crystal & theory & remark & d_min(Ta–N), adsorbate Ta to surface N [Å] & nearest-neighbor distance from adsorbate Ta to surface Ta [Å] & d_min(I–Ta), adsorbate I to surface Ta [Å] & d_min(N–Ta), adsorbate N to surface Ta [Å] & max. Ta-I bond length (adsorbate) [Å] & r(Ta–N) within the adsorbate [Å] \\
\hline
Ta(NH)I3 on N-terminated ε-TaN(10-11) & rev-vdW-DF2 & a pose with a barely broken bond is lower; some starts fell apart, so it may be short-lived & 2.00 & 2.77 & 2.83 & 2.07 & 3.41 & 1.93 \\